When an additional gallium atom in the amorphous Ta4N5 matrix (starting positions at the largest voids, after relaxation, mean over sites) is calculated with RPBE on r²SCAN geometries (remark: not checked against measurements; a learned potential made the glass; the glass settled further at some sites), the solution energy (against bulk Ga) is 1.36 eV. When a copper substitutional on carbon in tantalum carbide [Fm-3m, #225] (Δμ_i ≤ 0 and vacancy E_f ≥ 0 as the only bounds on the rich limits, no limits from other compounds) is calculated with RPBE on r²SCAN geometries (remark: not checked against measurements), the solution energy (Ta-rich, Cu from bulk Cu) is 2.84 eV and the solution energy (C-rich, Cu from bulk Cu) is 3.25 eV. We ran PBEsol on r²SCAN geometries on a hafnium substitutional on scandium in scandium trialuminide [Pm-3m, #221] (Δμ_i ≤ 0 and vacancy E_f ≥ 0 as the only bounds on the rich limits, no limits from other compounds) (remark: not checked against measurements) and found that its solution energy (Al-rich, Hf from bulk Hf) is -1.65 eV and its solution energy (Sc-rich, Hf from bulk Hf) is 0.25 eV. We ran RPBE on r²SCAN geometries on a platinum substitutional on silicon in nickel monosilicide [Pnma, #62] (remark: not checked against measurements; may not be converged with the cell's size) and found that its solution energy (against bulk Pt and bulk Si) is 1.06 eV. When an extra Zn atom in amorphous Ta4N5 (relaxed from the largest voids, mean over sites) is calculated with r2SCAN (remark: not checked against measurements; a learned potential made the glass; the glass settled further at some sites), the solution energy (against bulk Zn) is 1.10 eV. When a manganese substitutional on copper in copper dialuminide [I4/mcm, #140] is calculated with RPBE on r²SCAN geometries (remark: not checked against measurements), the solution energy (against bulk Mn and bulk Cu) is 0.27 eV. We ran r2SCAN on an extra Cu atom in organosilicate glass (SiCOH) with one methyl group to each Si (charge +2, Fermi level at mid-gap, mean over cells' lowest sites) (remark: not checked against measurements; the glass is a bond-switching model) and found that its solution energy (against bulk Cu) is 5.75 eV and its solution energy (against a free Cu atom) is 1.86 eV. When a single Al impurity atom in glassy SiOₓ with x = 1.75 (net charge +1, Fermi energy at midgap, cell average over ground-state sites) is calculated with r²SCAN+rVV10 on r²SCAN geometries (remark: not checked against measurements; the glass is a bond-switching model), the solution energy (against bulk Al) is 1.50 eV and the solution energy (against a free Al atom) is -2.24 eV. When interstitial H in PtAl2 [Fm-3m] (most stable site, H next to 1 Pt, H taken from H2 gas) is calculated with PBEsol on rescaled r²SCAN geometries (remark: not checked against measurements), the solution energy (without zero-point energy) is 0.47 eV and the solution energy (with zero-point energy from r2SCAN) is 0.50 eV. When one He atom in amorphous GeS2 (at one cell's lowest site, centred 3.74 Å from the nearest atom of the undisturbed glass, closest contact He to S 3.74 Å) is calculated with PBE0-D3(BJ) on r²SCAN+rVV10 geometries (remark: not checked against measurements; a learned potential made the glass), the solution energy (from the free gas, negative if bound) is -0.04 eV. When one CH4 molecule in amorphous SiO2 (densified) (guest in the most stable position of one cell, its centre 2.84 Å from the nearest atom of the empty glass, nearest guest–host pair H–O at 2.25 Å) is calculated with r²SCAN on r²SCAN+rVV10 geometries (remark: not checked against measurements; the glass is a bond-switching model), the solution energy (from the free gas, negative if bound) is 0.44 eV. When carbon at an interstitial site in rhodium aluminide [Pm-3m, #221] (lowest-energy site, C coordinated by 2 Al and 4 Rh, C from CH4 with H2 as by-product) is calculated with r²SCAN+rVV10 on rescaled r²SCAN geometries (remark: not checked against measurements), the solution energy (without zero-point energy) is 5.77 eV and the solution energy (with zero-point energy from r2SCAN) is 5.22 eV.